At the r2SCAN + T-matrix and Boltzmann transport level, the C_{In} defect in InN (charge +1, C relaxed off the site, no free-carrier scattering, 1e20 defects/cm³, 300 K, relaxation-time approximation) (remark: this method missed its lab check on dopants that give free carriers; the defect's scattering is probably a little low) shows a vibrational frequency below which modes carry 50% of the phonon heat flux of 1.7 THz and a phonon mean free path at 50% cumulative thermal conductivity of 48 nm.
At the r2SCAN + T-matrix and Boltzmann transport level, the P_{Se} defect in ZnSe (charge -1, no free-carrier scattering, 1e20 defects/cm³, 300 K, relaxation-time approximation) (remark: this method missed its lab check on dopants that give free carriers; the defect's scattering is probably a little low) shows a vibrational frequency below which modes carry 50% of the phonon heat flux of 1.3 THz and a phonon mean free path at 50% cumulative thermal conductivity of 120 nm.
At the r2SCAN + T-matrix and Boltzmann transport level, the Feᵢ defect in ZnO (charge +3, 5 unpaired electrons, no free-carrier scattering, 1e20 defects/cm³, 300 K, relaxation-time approximation) (remark: this method missed its lab check on dopants that give free carriers; the defect's scattering is probably a little low; leaves out scattering by the defect's spin or reorientation) shows a vibrational frequency below which modes carry 50% of the phonon heat flux of 1.9 THz and a phonon mean free path at 50% cumulative thermal conductivity of 47 nm.
According to r2SCAN + T-matrix and Boltzmann transport, the Co_{In} defect in bixbyite In₂O₃ (S6-symmetric In site, charge +1, 1 unpaired electron, no free-carrier scattering, 1e20 defects/cm³, 300 K, relaxation-time approximation) (remark: this method missed its lab check on dopants that give free carriers; the defect's scattering is probably a little low; leaves out scattering by the defect's spin or reorientation; the change in the bonds probably reaches beyond the atoms calculated) has a vibrational frequency below which modes carry 50% of the phonon heat flux of 1.5 THz and a phonon mean free path at 50% cumulative thermal conductivity of 130 nm.
According to r2SCAN + T-matrix and Boltzmann transport, the Cr_{In} defect in InAs (charge +1, 2 unpaired electrons, no free-carrier scattering, 1e20 defects/cm³, 300 K, relaxation-time approximation) (remark: this method missed its lab check on dopants that give free carriers; the defect's scattering is probably a little low; leaves out scattering by the defect's spin or reorientation; the host's gap nearly or wholly closes in this functional) has a vibrational frequency below which modes carry 50% of the phonon heat flux of 0.97 THz and a phonon mean free path at 50% cumulative thermal conductivity of 390 nm.
According to r2SCAN + T-matrix and Boltzmann transport, the Re_{C} defect in 4H-SiC [P6₃mc, No. 186] (4H polytype, quasi-cubic (k) C site, charge +3, Re relaxed off the site, no free-carrier scattering, 1e20 defects/cm³, 300 K, relaxation-time approximation) (remark: this method missed its lab check on dopants that give free carriers; the defect's scattering is probably a little low) has a vibrational frequency below which modes carry 50% of the phonon heat flux of 2.1 THz and a phonon mean free path at 50% cumulative thermal conductivity of 820 nm.
According to r2SCAN + T-matrix and Boltzmann transport, interstitial C in zinc-blende InP [F-43m] (charge +2, no free-carrier scattering, 1e20 defects/cm³, 300 K, relaxation-time approximation) (remark: this method missed its lab check on dopants that give free carriers; the defect's scattering is probably a little low) has a vibrational frequency below which modes carry 50% of the phonon heat flux of 0.75 THz and a phonon mean free path at 50% cumulative thermal conductivity of 410 nm.
According to PBEsol (partly with r2SCAN force constants) + T-matrix and Boltzmann transport, the Ir_{Ge} defect in Ge (neutral, 1 unpaired electron, 1e20 defects/cm³, 300 K, relaxation-time approximation) (remark: the same calculation in r2SCAN missed its lab check; leaves out scattering by the defect's spin or reorientation; from a small supercell, whose images affect the defect strongly; the host's gap nearly or wholly closes in this functional; sensitive to a small gap between the defect's levels) has a vibrational frequency below which modes carry 50% of the phonon heat flux of 0.89 THz and a phonon mean free path at 50% cumulative thermal conductivity of 730 nm.
According to r2SCAN + T-matrix and Boltzmann transport, the Bᵢ defect in GaAs (charge -1, no free-carrier scattering, 1e20 defects/cm³, 300 K, relaxation-time approximation) (remark: this method missed its lab check on dopants that give free carriers; the defect's scattering is probably a little low) has a vibrational frequency below which modes carry 50% of the phonon heat flux of 1.1 THz and a phonon mean free path at 50% cumulative thermal conductivity of 180 nm.
According to r2SCAN + T-matrix and Boltzmann transport, La on B's site in zinc-blende BP [F-43m] (charge +1, 1 unpaired electron, La relaxed off the site, no free-carrier scattering, 1e20 defects/cm³, 300 K, relaxation-time approximation) (remark: this method missed its lab check on dopants that give free carriers; leaves out scattering by the defect's spin or reorientation; rough, as its electronic state depends on the k-points; rough, as an atom is too loosely held to be harmonic) has a vibrational frequency below which modes carry 50% of the phonon heat flux of 5.8 THz and a phonon mean free path at 50% cumulative thermal conductivity of 70 nm.
According to HSE06 (partly with r2SCAN force constants) + T-matrix and Boltzmann transport, H on Te's site in ZnTe [F-43m] (charge +1, H relaxed off the site, like an interstitial beside a vacancy, no free-carrier scattering, 1e20 defects/cm³, 300 K, relaxation-time approximation) (remark: the same calculation in r2SCAN missed its lab check on dopants that give free carriers; the defect's scattering is probably a little low) has a vibrational frequency below which modes carry 50% of the phonon heat flux of 0.84 THz and a phonon mean free path at 50% cumulative thermal conductivity of 180 nm.
At the r2SCAN + T-matrix and Boltzmann transport level, Ti on B's site in cubic BAs [F-43m] (charge -1, 2 unpaired electrons, Ti relaxed off the site, like an interstitial beside a vacancy, no free-carrier scattering, 1e20 defects/cm³, 300 K, relaxation-time approximation) (remark: this method missed its lab check on dopants that give free carriers; leaves out scattering by the defect's spin or reorientation) shows a vibrational frequency below which modes carry 50% of the phonon heat flux of 1.2 THz and a phonon mean free path at 50% cumulative thermal conductivity of 2700 nm.
According to HSE06 (partly with r2SCAN force constants) + T-matrix and Boltzmann transport, the Znᵢ defect in β-Si₃N₄ (neutral, 1e20 defects/cm³, 300 K, relaxation-time approximation) (remark: the same calculation in r2SCAN missed its lab check; this method makes the pure crystal's conductivity far too high; rough, as an atom is too loosely held to be harmonic) has a vibrational frequency below which modes carry 50% of the phonon heat flux of 4.1 THz and a phonon mean free path at 50% cumulative thermal conductivity of 210 nm.
At the HSE06 (partly with r2SCAN force constants) + T-matrix and Boltzmann transport level, the Cr_{Sn} defect in rutile SnO₂ (neutral, 2 unpaired electrons, 1e20 defects/cm³, 300 K, relaxation-time approximation) (remark: the same calculation in r2SCAN missed its lab check; leaves out scattering by the defect's spin or reorientation) shows a vibrational frequency below which modes carry 50% of the phonon heat flux of 2.8 THz and a phonon mean free path at 50% cumulative thermal conductivity of 83 nm.